Simulation summary

Task: estimate the r2SCAN+rVV10 result for one CO2 molecule in a-SiO$_2$ with a low mass density (at rest in the lowest-energy site of one cell, centered 3 Å from the nearest atom of the pristine glass, shortest contact C–O 3.01 Å) (remark: the glass is a bond-switching model).
Answer: largest harmonic wavenumber of the guest species with the host immobilized 2420 cm^-1, harmonic vibrational frequency of the guest's 2nd highest mode with the glass atoms frozen 1360 cm^-1, 3rd highest harmonic frequency of the guest (host atoms fixed) 640 cm^-1, 4th largest harmonic wavenumber of the guest species with the host immobilized 640 cm^-1, 5th largest harmonic wavenumber of the guest species with the host immobilized 100 cm^-1 and 6th largest harmonic wavenumber of the guest species with the host immobilized 80 cm^-1

Q: What does r2SCAN+rVV10 give for AlN(10-10) slab, initially bare, with H surface coverage of 6.5 atoms per square nanometre (0.93 nm² surface cell)?
A: The Q$_{Bader}$ (mean, before modification) of surface Al that ends up bonded to 1 added H is 2.43 e, the mean QTAIM (Bader) atomic charge of surface Al in the modified surface, 1 added H attached is 2.45 e, the average initial length of the Al–N back bonds left unbroken by the modification, for surface Al atoms that bond to 1 added H is 1.810 angstrom and the ⟨d(Al–N)⟩ of the intact back bonds after modification for surface Al bonded to 1 of the added H atoms is 1.903 angstrom.

Q: What does r²SCAN give for S on W's site in W (space group Im-3m) (remark: the same calculation in PBEsol missed its lab check)?
A: The algebraically smallest eigenvalue of P$_{ij}$, the elastic dipole tensor (positive if the crystal expands) is -2.3 eV, the intermediate eigenvalue of the elastic dipole tensor (positive for lattice expansion) is -1.8 eV and the largest principal value of the elastic dipole tensor (positive for lattice expansion) is -1.8 eV.

Task: estimate the RPBE//r2SCAN+rVV10 result for the etch step *CuCl + *Cl → CuCl2(g) (the Cu is an adatom, and takes Cl from the terrace) on Cu(100) with 5.9 Cl per nm² on its terrace (1.01 nm² cell) (remark: not checked against measurements; the open-shell product is less sure).
Answer: ΔE to the separated products 1.33 eV and reaction energy of the product desorption step 1.76 eV

Task: estimate the r2SCAN+rVV10 result for (1-ethyl-1,4-cyclohexadiene)(ethylbenzene)ruthenium adsorbed on a full inhibitor layer of acetic acid (bound by AcOH → C2H3O2* + ½ H2; 5.6 per nm²), less one molecule per cell, on bare TiN(100) (1.78 nm² cell) (remark: not checked against measurements).
Answer: molecular ΔE$_{ads}$ (negative for binding) -1.15 eV

Q: What does r2SCAN ΔSCF on r2SCAN+rVV10 geometries give for a B atom (bonded to 3 F, and to Si of the surface) of intact adsorbed BF3 on bare (001) surface of C54-TiSi$_2$ (adsorbed at an areal density of 0.64/nm²) (remark: its lab check passed, but had no case like this; the thin slab distorts; the surface is metastable, as it has a lower form)?
A: The B 1s core-level binding energy relative to E$_F$ (calibrated against one experimental peak) is 192.45 eV.

Q: What does PW6B95-D3(BJ)//ωB97X-D3(BJ) give for the gas-phase protolysis Pt(CH2CHCH2)2 + N2H4 → Pt(CH2CHCH2)(NH2NH) + CH3CHCH2 (remark: the same calculation in ωB97M-V missed its lab check on transition metals' reaction enthalpies)?
A: The ΔH$_r$(T = 298 K) is 33.7 kJ mol⁻¹.

Q: What does GGA-PBEsol give for the band of the antisymmetric deformation of CH3 bonded to N (mixed with the antisymmetric deformation of CH3 bonded to C; 6 modes per cell) at the reacting site after the step Si-H* + Hf(NEtMe)4 → Si-Hf(NEtMe)3* + HNEtMe on Si(100)-(2×1), with one H on each dimer atom (1.2 nm² cell) (remark: not checked against measurements; the product may have lower forms; rough, from few k-points)?
A: The infrared intensity per cell, sum of the two in-plane polarizations is 43 km/mol.

Task: estimate the B2GP-PLYP-D3(BJ)//ωB97X-D3(BJ) result for O⁻ formation from gaseous TiOF by electron-induced ion-pair dissociation, leaving TiF⁺ (remark: not checked against measurements).
Answer: thermodynamic threshold energy at 0 K 12.46 eV

Q: What does r2SCAN+rVV10 give for a surface N atom (bonded to 2 H and Si, and to Br of the adsorbate; donating an H bond to N; level with the adsorbate-free surface's top heavy atom) beside intact adsorbed Br2 on β-Si$_3$N$_4$ (0001) with surface densities of 6.0 nm⁻² for NH$_2$ and 6.0 nm⁻² for NH (adsorbed at an areal density of 0.67/nm²)?
A: The nitrogen–hydrogen bond length is 1.02 angstrom, the nitrogen–silicon bond length is 1.80 angstrom, the r(N_surf–Br_ads) is 2.31 angstrom and the donated H-bond length (H···N) is 2.08 angstrom.

Task: estimate the RPBE on rescaled r2SCAN geometries result for the $\mathrm{H_{i}}$ defect in AlN$_2$Ti (space group I4$_1$/amd, No. 141) (energetically most favorable site, gaseous H$_2$ as the H reservoir) (remark: not checked against measurements).
Answer: solution energy without ZPE correction 2.51 eV and energy of solution corrected for zero-point vibrations using r2SCAN frequencies 2.66 eV

Q: What does DD-RSH-CAM give for the $\mathrm{Ta_{i}}$ defect in ordered Hf$_{0.5}$Zr$_{0.5}$O$_2$ (space group Cmmm, No. 65) (remark: a lower state may be missing; this method missed its lab check)?
A: The highest stable charge state is 5 e.

Task: estimate the r2SCAN-D4//ωB97X-D3(BJ) result for gaseous WF (name: tungsten monofluoride) (remark: not checked against measurements).
Answer: EA (vertical) 0.98 eV, electron affinity (adiabatic) 0.97 eV and anion VDE 1.03 eV

Task: estimate the optB88-vdW//r2SCAN+rVV10 result for methoxo(methyl)bis(methylcyclopentadienyl)hafnium adsorbed on a full inhibitor layer of trimethoxy(propyl)silane (bound by Si(nPr)(OMe)3 → SiC6H15O3* + ½ H2; 1.9 per nm²) on Ru (0001), bare (1.57 nm² supercell) (remark: not checked against measurements).
Answer: molecular ΔE$_{ads}$ (negative for binding) -1.00 eV

Q: What does r²SCAN give for wurtzite AlN alloyed with Ca and Zr at 4.17% and 4.17% of the cation sites, respectively (stress-free, single Al$_{44}$Ca$_2$Zr$_2$N$_{48}$ special quasirandom structure, collective polarization reversal through the hexagonal-BN-like intermediate) (remark: not checked against measurements)?
A: The polarization switching barrier is 212.4 meV per formula unit, the E$_{reversed}$ − E$_{initial}$ (dopants fixed in place) is 6.5 meV per formula unit and the ferroelectric polarization P$_s$ along c, half of the total reversal 2P_s is 128.1 μC/cm2.

Q: What does GGA-PBEsol give for BaTiO$_3$ (perovskite, 8 f.u. cell, 1 Al in place of Ti, 1 F in place of O) (lowest-energy config. found, stress = 0, SG Cm, pseudocubic a ≤ b ≤ c) (remark: the same calculation in PBEsol on the r2SCAN+rVV10 structure missed its lab check)?
A: The ion-clamped dielectric constant in the a direction is 5.92, the high-frequency dielectric constant along b is 5.92 and the high-frequency dielectric constant along c is 5.43.

Task: estimate the HSE result for oxygen vacancy occupied by one hydrogen atom in low-density amorphous InGaZnO$_4$ (ρ = 5.53 g/cm³) (mean across 3 sites, each next to 1 Ga and 2 Zn, Fermi level at the bottom of the conduction band, with respect to ½O$_2$ and ½H$_2$) (remark: a learned potential made the glass; not checked against measurements).
Answer: charged-state formation energy (q = +1) 2.85 eV

Q: What does ωB97M-V//ωB97X-D3(BJ) give for the gas-phase dissociative electron attachment e⁻ + (SiMeCl2)2 → SiMeCl2⁻ + SiMeCl2 (parent molecule: 1,1,2,2-tetrachloro-1,2-dimethyldisilane) (remark: not checked against measurements)?
A: The thermodynamic threshold energy at 0 K is 1.16 eV.

Task: estimate the r2SCAN ΔSCF on r2SCAN+rVV10 geometries result for a surface Al atom (bonded to 6 O; 0.7 Å below the adsorbate-free surface's top heavy atom) beside reacted GeCl4 (split into Cl3Ge (on Al and O) and Cl (on Al)) on bare (0001) surface of α-Al$_2$O$_3$ (adsorbed at an areal density of 0.73/nm²) (remark: its lab check passed, but had no case like this; its calibration, in a metal, may not carry over; other products may be lower).
Answer: E$_B$(Al 2p3/2) (adsorbate-free surface E$_{vac}$ = 0, calibrated to one experimental line) 78.76 eV

Q: What does HISS give for interstitial H near the interface of SiO$_2$ on the polar faces of GaN (3.9 Å into the amorphous SiO2 from interface 2, the N face, (000-1), of GaN against SiO2, bonded to 1 O at charge +1, bonded to 1 Ga at charge -1, Fermi level at the VBM of GaN, against H2 molecules) (remark: one site in one model; not checked against measurements)?
A: The ΔH$_f$ (q = +1) is -3.33 eV.

Q: What does HSE06 on r2SCAN geometries give for an O atom (bonded to 1 In and 3 Zn; 2.56 Å from the defect) at an O vacancy holding two H (charge 0; as two H on metals; the missing O was bonded to 2 In and 2 Zn; nearest metals Zn at 1.9 Å, Zn at 2.3 Å, In at 2.4 Å, In at 2.6 Å and Zn at 2.7 Å) in a-InZnO (In:Zn = 1:3) (remark: such values missed their lab check; a learned potential made the glass; includes a lasting rearrangement of the glass; the sign means little, as η is near 1)?
A: The ¹⁷O quadrupole coupling constant (C_Q) is -2.79 MHz.

Task: estimate the r2SCAN-D4//ωB97X-D3(BJ) result for gaseous HI (name: hydrogen iodide) (remark: this method's mean absolute error is over its lab check's limit).
Answer: VIE 10.27 eV

Task: estimate the RPBE//rev-vdW-DF2 result for dissociation of adsorbed AlClI into AlCl* and I* on Al-terminated Al$_3$Ta(110).
Answer: activation barrier relative to the adsorbed reactant 0.47 eV

Task: estimate the DD-RSH-CAM result for the $\mathrm{Sn_{Ge}}$ defect in cristobalite-like GeSe$_2$ (space group I-42d, No. 122).
Answer: nearest-neighbour Sn–Se distance, charge state 0 2.52 angstrom, Sn displacement from the ideal lattice site, charge state 0 0.01 angstrom, nearest-neighbour Sn–Se distance, charge state -2 2.70 angstrom and Sn displacement from the ideal lattice site, charge state -2 0.66 angstrom

Task: estimate the r2SCAN+rVV10 result for ZrO$_2$ (Pca2₁) doped with Sn at 18.8% of the cation sublattice (all stresses relaxed to zero, one SQS model Zr$_{26}$Sn$_6$O$_{64}$, homogeneous (not domain-wall) switching with polar and spacer layers swapped).
Answer: average anion displacement during polarization switching, measured against the cations 0.478 angstrom and path-averaged dynamical charge of the anion -1.91 e

Task: estimate the ωB97M-V//r2SCAN+rVV10 result for the reaction SiHCl3 → SiHCl2* + Cl* (opening one of the surface's Si-Ge bonds) on Si$_{0.5}$Ge$_{0.5}$(100)-2×1 surface with one chlorine atom bonded to each end of every dimer (1.22 nm² supercell) (remark: r2SCAN+rVV10 missed its lab check on barriers; a lower path may exist; one random arrangement of the alloy).
Answer: activation energy E$_a$ referenced to the adsorbed state 2.68 eV and E$_{TS}$ relative to the separated reactants 2.36 eV

Q: What does HSE06 on r2SCAN+rVV10 geometries give for the 4-cation-layer unsupported (112) slab of anatase TiO$_2$ (space group I41/amd) (before adsorption) (remark: not checked against measurements; the k-mesh can miss a band edge)?
A: The ionization energy averaged over both surfaces is 8.98 eV, the electron affinity referenced to the mean vacuum level of the two surfaces is 4.90 eV and the calculated energy gap (counting any surface states) is 4.08 eV.

Task: estimate the binary-encounter-Bethe (BEB) theory on Hartree-Fock orbitals with an ωB97M-V threshold result for gaseous SiH2(SMe2) (name: (dimethyl sulfide)dihydridosilicon) (remark: not checked against measurements).
Answer: electron-impact total ionization cross section (TICS) at 8 eV 0.157 Å², electron-impact total ionization cross section (TICS) at 10 eV 1.02 Å², electron-impact total ionization cross section (TICS) at 12 eV 1.96 Å², electron-impact total ionization cross section (TICS) at 15 eV 3.69 Å², electron-impact total ionization cross section (TICS) at 20 eV 6.71 Å² and electron-impact total ionization cross section (TICS) at 30 eV 10.9 Å²

Q: What does r²SCAN give for an In atom (bonded to 6 O; 3.68 Å from the defect) at an O vacancy (charge +2; the missing O was bonded to 1 In, 2 Ga and 1 Zn; nearest metals Zn at 2.0 Å, In at 2.1 Å, Ga at 2.2 Å, Ga at 2.3 Å and In at 3.7 Å) in amorphous multicomponent oxide with In, Ga and Zn cations in a mole ratio of 3:1:2 (remark: not checked against measurements; a learned potential made the glass; includes a lasting rearrangement of the glass; without the cell's charged background, about 0.2 eV higher per unit of positive charge; with the core hole its sign may differ)?
A: The ΔE$_B$(In 1s, initial state) with respect to the pristine-film In average is 0.13 eV and the initial-state ΔBE(In 1s) vs. the same atom without the defect is 0.38 eV.

Q: What does ωB97M-V//r2SCAN+rVV10 give for the reaction C4H10O3P* + H2O → BuPO3H2 + OH* at a full inhibitor layer of butylphosphonic acid (bound by BuPO3H2 + OH* → PC4H10O3* + H2O; 3.3 per nm²) on amorphous HfO2 with 6.7 OH per nm² (1.19 nm² cell) (remark: r2SCAN+rVV10 missed its lab check on layers' densities and losses; one patch of a glass that a learned potential made; the saddle may be that of another motion)?
A: The E$_{TS}$ relative to the separated reactants is 0.07 eV.

Q: What does ωB97M-V//ωB97X-D3(BJ) give for gaseous Mo(Me-amd) (name: (N,N'-dimethylacetamidinato)molybdenum)?
A: The ground-state spin multiplicity (2S + 1) is 6.

Task: estimate the a collision-limit estimate on ωB97M-V//PBE0-D3(BJ) result for the gas-phase reaction GeMe3(NSi2H6) → GeMe3 + NSi2H6 (NSi2H6: disilylamido) (remark: not checked against measurements).
Answer: upper limit of log10 k∞ (k∞ in s⁻¹) at 200 °C -24.9, upper limit of log10 k∞ (k∞ in s⁻¹) at 300 °C -17.2 and upper limit of log10 k∞ (k∞ in s⁻¹) at 400 °C -11.7